First-principles data

crystal & system & theory & remark & number of free electrons per dopant \\
\hline
lanthanum-doped cubic SrTiO3 (space group Pm-3m), 12.5% Sr-site substitution, 2.1×10²¹ cm⁻³ & neutral dopants on a regular lattice, r2SCAN cell of the dopant-free crystal, SOC off & TASK on r2SCAN geometries & not checked against measurements; forms that distort the whole host were lower & 1 \\
Sb-substituted anatase TiO2 (I41/amd) ([Sb] = 1.8×10²¹ cm⁻³, 6.25% of Ti sites) & neutral dopants on a regular lattice, r2SCAN cell of the dopant-free crystal, SOC off & LAK on r2SCAN geometries & not checked against measurements & 1 \\